Calculated properties

| Crystal | Symmetry | Case | Functional | Energy difference ΔE with respect to the unstrained lattice [meV atom⁻¹] | Uniaxial stress σ (positive in tension) [GPa] |
|---|---|---|---|---|---|
| Sc<sub>3</sub>Al<sub>2</sub>N<sub>5</sub> | R-3m, rhombohedral | uniaxially strained by +1.5% along [11-20] | PET-OMat-S (machine-learned potential) | 2.428 | 4.936 |